Computed values

SnC<sub>2</sub>N<sub>2</sub>Se<sub>2</sub> [P-1] by vdW-DF → hole mass (harmonic mean over directions) 0.693 m_e
Zn<sub>2</sub>Si<sub>2</sub>SbPAs<sub>2</sub> [C2] by EV93 → hole mass (harmonic mean over directions) 0.198 m_e